## a-Ta2O5 with a surface OH coverage of 4.7 per nm², H2O adsorbed on a full inhibitor layer of trimethoxy(propyl)silane (bound by Si(nPr)(OMe)3 + H* → SiC5H13O2* + CH4O; 1.6 per nm²), 1.27 nm² cell
optB88-vdW//r2SCAN+rVV10 results
remark: r2SCAN+rVV10 missed its lab check on layers' densities and losses; one patch of a glass that a learned potential made; the slab has a lower form
molecular adsorption energy (negative if bound): -0.54 eV